Simulation summary

Ta2TiMo9 (space group Immm); LDA (VWN) (remark: doubtful: it includes the strain energy of another functional's geometry); mixing enthalpy with respect to Fm3̄m TaMo₃ and Fm3̄m TiMo₃: -3.106 meV/atom